[hybrid DFT (HSE06)] CdNaAs (Pnma), (001) surface plane, 8.0-Å-thick slab: CBM depth below vacuum = 2.70 eV
[revTPSS] rock-salt SrS, (001) surface plane, 17.9-Å-thick slab: CBM depth below vacuum = 2.02 eV